Simulation summary

[ωB97M-V//r2SCAN+rVV10] CF2 on α-cristobalite SiO2 (101) with 4.9 OCH3 per square nanometre, coverage 0.61 per nm², reacted: C2H3F2 (with CH3 from the surface, on O) (remark: not checked against measurements; other products may be lower): reactive adsorption energy from the gas (negative if exothermic) = -3.54 eV
[PBEsol on r2SCAN geometries] vanadium aluminum carbide [P6_3/mmc], vacancy-mediated migration of Cr, on Al's site, paired with a vacancy of Al: magnetic moment of Cr (at the transition state) = 2.09 μB
[r2SCAN-D4//ωB97X-D3(BJ)] the gas-phase dissociation MgCp(tBu) → Mg(tBu) + Cp (remark: not checked against measurements): bond dissociation energy at 0 K = 3.39 eV
[r2SCAN+rVV10] tungsten (110) surface with half a monolayer of oxygen adsorbed in three-fold hollows in a (2×1) pattern, reaction InMe3 → InMe2* + Me* (dissociative adsorption), 1.13 nm² cell (remark: this method missed its lab check on barriers; a barrierless path may exist): activation barrier (from the adsorbed state) = 0.01 eV, transition-state energy (relative to the separated reactants) = -0.89 eV, reverse barrier = 1.00 eV, overall barrier (largest rise from any state to a later one) = 0.01 eV
[RPBE on r2SCAN geometries] monolayer MoS2 containing F_S substitutional defects at 1.4 nm⁻², recoil ejection of Mo from the surface, kick along the outward normal to the Mo atom, which has 5 Mo-S and 1 Mo-F bonds to the surface and lies 1.58 Å below the highest atom, 1.40 nm² cell at 0 K (remark: not checked against measurements): frozen-atom removal energy (to take neutral Mo far away with every atom frozen) = 11.17 eV
[HSE] oxygen interstitial (O_i) in the vicinity of the SiO2–4H-SiC(1-100) interface, 0.1 Å into the amorphous SiO2 from interface 2, bonded to 3 Si at charge +2, bonded to 2 Si at charge -2, Fermi level at the VBM of 4H-SiC, against O2 molecules (remark: one site in one model; includes a wider rearrangement of the stack; the defect moves or rebonds away from this site; its depth differs with its charge; not checked against measurements): formation energy (charge +2) = -3.30 eV
[HSE] diamond cubic Si [Fd-3m], Bi on Si's site next to S on Si's site, net spin 0 μB at charge +1 and 1 μB at charge 0 (remark: it has rearranged away from the named sites; such values missed their lab check): emission width at 0 K (hole capture at charge 0) = 0.08 eV
[r²SCAN] luzonite Ga3AlAs4 [P-43m], vanadium atom occupying a Ga lattice site, an ordered alloy: distance from the V atom to its nearest neighbour, As (charge 0) = 2.47 Å, displacement of the V atom from the lattice site (charge 0) = 0.01 Å, distance from the V atom to its nearest neighbour, As (charge -1) = 2.49 Å, displacement of the V atom from the lattice site (charge -1) = 0.15 Å